Simulation summary

When the point defect v_Bi (q = 0) in ScBiO₃ (space group R3̄) (supercell of 30 atoms) is calculated with HSE06 hybrid DFT (remark: doubtful), the theoretical largest energy gap near the Fermi level is 2.045 eV, the net spin magnetisation per cell is 0.000 μ_B and the maximum spin magnetic moment on a single atom is 0.001 μ_B.
We ran r2SCAN meta-GGA on the (0001) surface of Co (space group P6/mmm) (8.8 Å film) and found that its magnetization M is 1.88 μ_B/atom.